Simulation summary

Compound; Symmetry; Case; Method; Remark; Result
ZnₓMg₁₋ₓV₂O₄ (x = 0.625); I4₁/a, No. 88; random alloy; r2SCAN+U; -; mean absolute spin magnetic moment within V atomic spheres 1.50 μB
SrₓCa₁₋ₓV₃O₇ (x = 0.5); Pnma, No. 62; random alloy; r2SCAN+U; -; mean absolute spin magnetic moment within V atomic spheres 0.70 μB
CaₓSr₁₋ₓNi₄O₈ (x = 0.9); R-3m, No. 166; random alloy; r2SCAN+U; -; mean absolute spin magnetic moment within Ni atomic spheres 0.43 μB
LaTiₓCr₁₋ₓO₃ (x = 0.75); Pnma, No. 62; random alloy; r2SCAN+U; -; "mean absolute spin magnetic moment within Ti atomic spheres 0.62 μB; mean absolute spin magnetic moment within Cr atomic spheres 2.38 μB"
ZnₓCu₁₋ₓWO₄ (x = 0.25); P2/c, No. 13; random alloy; r2SCAN meta-GGA; The cell didn't keep the structure that is given, since it was strained by 6%, so its values are those of a distorted form; mean absolute spin magnetic moment within Cu atomic spheres 0.69 μB
MgVAlO₄; I4₁/amd, No. 141; random alloy; r2SCAN+U; -; mean absolute spin magnetic moment within V atomic spheres 1.52 μB
CaₓLa₁₋ₓVO₃ (x = 0.75); Pnma, No. 62; random alloy; r2SCAN+U; -; mean absolute spin magnetic moment within V atomic spheres 0.94 μB
SrₓCa₁₋ₓV₃O₇ (x = 0.125); Pnma, No. 62; random alloy; r2SCAN+U; -; mean absolute spin magnetic moment within V atomic spheres 0.70 μB
Co₂MnGa₀.₇₅Sb₀.₂₅; Fm-3m, No. 225; random alloy; r2SCAN meta-GGA; -; "mean absolute spin magnetic moment within Co atomic spheres 0.97 μB; mean absolute spin magnetic moment within Mn atomic spheres 3.11 μB; mean absolute spin magnetic moment within Ga atomic spheres 0.07 μB"
Cr₂.₂₅Fe₀.₇₅C; Pnma, No. 62; random alloy; r2SCAN meta-GGA; -; "mean absolute spin magnetic moment within Cr atomic spheres 0.98 μB; mean absolute spin magnetic moment within Fe atomic spheres 2.11 μB"
YTiₓAl₁₋ₓO₃ (x = 0.5); Pnma, No. 62; random alloy; r2SCAN+U; -; mean absolute spin magnetic moment within Ti atomic spheres 0.67 μB
Co0.5Zn0.5Pt; P4/mmm; random alloy; r2SCAN meta-GGA; -; "mean absolute spin magnetic moment within Co atomic spheres 2.20 μB; mean absolute spin magnetic moment within Pt atomic spheres 0.19 μB"